With r2SCAN meta-GGA, we obtain for Fe dissolved in tantalum carbide [Fm-3m] (rich limits from the elemental reference phases or the onset of spontaneous vacancy formation, neglecting secondary compound phases) (remark: this method missed its lab check) an equilibrium activation energy Q for diffusion via Ta vacancies in the Ta-rich limit, measured from its lowest-energy site of 7.11 eV, a Ta-rich equilibrium activation enthalpy of diffusion via V_C, with its most stable site as the zero of energy of 4.12 eV, a C-rich equilibrium activation enthalpy of diffusion via V_Ta, with its most stable site as the zero of energy of 6.48 eV and an equilibrium activation energy Q for diffusion via C vacancies in the C-rich limit, measured from its lowest-energy site of 6.01 eV.

With PBEsol on r2SCAN geometries, we obtain for dissolved Y in TaSi2 [P6222] (rich limits set by the pure elements or spontaneous vacancies, ignoring other compounds) (remark: the same calculation in r2SCAN missed its lab check; this route is in doubt) an equilibrium activation energy Q for diffusion via Ta vacancies in the Ta-rich limit, measured from its lowest-energy site of 8.84 eV and a Si-rich equilibrium activation enthalpy of diffusion via V_Ta, with its most stable site as the zero of energy of 7.10 eV.

With RPBE on r2SCAN geometries, we obtain for dissolved Y in TaN [P-62m] (rich limits set by the pure elements or spontaneous vacancies, ignoring other compounds) (remark: the same calculation in r2SCAN missed its lab check; may not be converged with the cell's size; this route is in doubt) an equilibrium activation energy Q for diffusion via Ta vacancies in the Ta-rich limit, measured from its lowest-energy site of 5.87 eV and a N-rich equilibrium activation enthalpy of diffusion via V_Ta, with its most stable site as the zero of energy of 3.91 eV.

Calculations on La dissolved in ditantalum nitride [P-31m] (rich limits from the elemental reference phases or the onset of spontaneous vacancy formation, neglecting secondary compound phases) with optB86b-vdW on r2SCAN geometries (remark: the same calculation in r2SCAN missed its lab check) yield an equilibrium activation energy Q for diffusion via Ta vacancies in the Ta-rich limit, measured from its lowest-energy site of 5.92 eV and a N-rich equilibrium activation enthalpy of diffusion via V_Ta, with its most stable site as the zero of energy of 4.37 eV.